When B2 AuZn [Pm-3m] is calculated with PBE (remark: doubtful), the Fermi-surface average of v_F is 15.23 10⁵ m/s. We ran LDA on Ni2NCl [P-4m2, No. 115] and found that its Fermi-surface average of v_F is 1.533 10⁵ m/s. When AgZn [P4/mmm, No. 123] (input structure: Cmmm, No. 65) is calculated with revPBE+D3(BJ) (remark: doubtful), the Fermi-surface average of v_F is 14.40 10⁵ m/s. When body-centered cubic Ag is calculated with PBE, the Fermi-surface average of v_F is 13.61 10⁵ m/s, the second-order elastic constant C11 is 81.37 GPa, the second-order elastic constant C12 is 88.89 GPa and the second-order elastic constant C44 is 54.59 GPa. When CoAuAg2 [Pmm2, No. 25] is calculated with optB88-vdW (remark: doubtful), the Fermi-surface average of v_F is 2.483 10⁵ m/s. We ran LDA on NiSc [Pm-3m] (-1.5% biaxial strain in the (001) plane) and found that its Fermi-surface average of v_F is 6.237 10⁵ m/s and its average of the two in-plane principal stresses (tension taken as positive) is -3.146 GPa. When V2MoRu [Fm-3m, No. 225] (at 3 GPa) is calculated with LDA (VWN)+SOC (remark: doubtful), the Fermi-surface average of v_F is 2.919 10⁵ m/s. When ZrN [P63/mmc, No. 194] (-1% (0001) biaxial strain) is calculated with r²SCAN (remark: doubtful), the Fermi-surface average of v_F is 4.709 10⁵ m/s.